Simulation summary

Crystal, Space group, Method, Minimum optical phonon frequency ω_min at the Γ point (imaginary modes negative) [cm⁻¹]
cubic NiCu2Al, F-43m, HSE06 hybrid DFT, 168.4
trigonal NbMo3C2N2, P-3m1, MACE-MPA-0 (machine-learned potential), 68.74
cubic MgRhPtAl, F-43m, DFT (PBEsol), 152.6
orthorhombic BaYAgS2Se, Cmcm, CAM-B3LYP, 30.49